DFT results

When La$_{2}$BaO$_{2}$(101) surface (I4/mmm) (t$_{film}$ = 12.2 Å) is calculated with r2SCAN-L, the density of states within about 0.2 eV of the Fermi level is 1.012 states/eV per atom.
We ran DFT-PBEsol on Mo$_{3}$W$_{2}$Nb(010) surface (Cmmm) (t$_{film}$ = 4.7 Å) and found that its density of states within about 0.2 eV of the Fermi level is 1.986 states/eV per atom.
We ran DFT-HSE06 on MoSc$_{5}$N$_{6}$(010) surface (C2/m) (t$_{film}$ = 9.3 Å) and found that its density of states within about 0.2 eV of the Fermi level is 0.391 states/eV per atom.
When the (100) surface of Co3NiSiGe (Pmn21) (5.5 Å film) is calculated with DFT-r2SCAN, the density of states within about 0.2 eV of the Fermi level is 0.514 states/eV per atom, the spin polarisation near the Fermi level is -14.67 % and the largest spin moment on one atom is 1.805 μB.
We ran DFT-PBEsol on Rh$_{2}$CaSi$_{2}$(100) surface (I4/mmm) (t$_{film}$ = 8.1 Å) and found that its density of states within about 0.2 eV of the Fermi level is 0.430 states/eV per atom.
When SnNiCuAg(010) surface (Ama2) (t$_{film}$ = 13.4 Å) is calculated with r2SCAN+rVV10, the density of states within about 0.2 eV of the Fermi level is 0.460 states/eV per atom.
We ran DFT-PBEsol on Sc$_{2}$TeSe(11$\bar{2}$0) surface (P$\bar{6}$m2) (t$_{film}$ = 5.8 Å) and found that its density of states within about 0.2 eV of the Fermi level is 0.792 states/eV per atom.
When RuBaP(100) surface (P4/nmm) (t$_{film}$ = 6.0 Å) is calculated with DFT-PBEsol, the density of states within about 0.2 eV of the Fermi level is 0.734 states/eV per atom.